DFT-r2SCAN gives neutral antisite Hg on the Te sublattice in Hg2CdSeTe2 (#119) (30-atom simulation cell) a mean outward shift of the defect site's first shell of neighbours of -0.013 Å and a largest shift of a host atom of 0.919 Å.